DFT results

crystal; space group; case; observed; theory; remark; ionisation energy [eV]
Si2CGe; Cm; (010) face, 6.8 Å film; -; LDA; -; 5.2
Al4GaAs5; Imm2; (100) face, 6.0 Å film; -; HSE06@PBE; -; 5.7
B2AsSb; R3m; (11-20) face, 7.2 Å film; -; HSE06@PBE; -; 5.3
BiSbTe3; P2/m; two-dimensional crystal, 1 layer; -; revPBE+D3(BJ); -; 5.1
mercury(II) telluride (HgTe); -; (110) slab, about 12 Å thick, with Se for the outermost Te; -; GGA-PBEsol; -; 5.1
SrAl2Si2; P-3m1; (11-20) surface, 8.4 Å film; -; PBE+D3; -; 3.7
SnGe3; R3m; (11-20) face, 8.3 Å film, hydrogen-capped; -; PBE+D3; -; 4.5
Ga2TeSe; P-3m1; two-dimensional crystal, 1 layer; -; vdW-DF-cx; doubtful; 5.5
Zn2CdMgS4; Cm; (010) face, 3.9 Å film; -; GGA-PBEsol; -; 6.3
gold monoselenide (AuSe); -; (010) slab, about 8 Å thick; -; r²SCAN; -; 5.0
rock-salt AgCl; Fm-3m; (110) surface, 21.2 Å film; AgCl (Fm-3m): ionisation energy 6 eV (photoemission threshold); HSE; -; 6.4
InAuTe2; R3m; (11-20) face, 4.5 Å film; -; GGA-PBE; -; 5.1